According to PET-OMat-S (machine-learned potential), a neutral Al-on-Mo antisite in Al12Mo2NbTa (Pmmm) (pure-element reservoirs, 32-atom supercell) has a defect formation energy of 1.74 eV.
At the r²SCAN level, a neutral vacancy on the Si sublattice (10-fold site) in PdRuSi4 (R-3m) (pure-element reservoirs, 24-atom supercell) shows a defect formation energy of 1.18 eV.
At the r²SCAN level, a neutral S interstitial in lautite (AsCuS) (Pnma) (pure-element reservoirs, 24-atom supercell) shows a defect formation energy of 1.50 eV.
According to SevenNet-0 (machine-learned potential), the neutral O interstitial in AlGa2N3 (Imm2) (pure-element reservoirs, 30-atom supercell) has a defect formation energy of 1.50 eV.
According to PBEsol, a neutral Sb-on-Sn antisite in CdSb2Sn (P3m1) (pure-element reservoirs, 36-atom supercell) has a defect formation energy of 0.66 eV.
At the PBE level, a neutral vacancy on the Si sublattice (site 8 of 8) in ordered Sn0.1Ge0.1Si0.8 (R3m) (pure-element reservoirs, 30-atom supercell) (remark: doubtful) shows a defect formation energy of 2.64 eV.
According to MACE-MPA-0 (machine-learned potential), a neutral monovacancy in face-centered cubic La (pure-element reservoirs, 36-atom supercell) has a defect formation energy of 1.38 eV.
At the PBE level, the neutral H interstitial in ZrAl3-type Pd3Tl (Pd-rich limit, 32-atom supercell) (remark: doubtful: it includes the strain energy of another functional's geometry) shows a defect formation energy of -0.27 eV.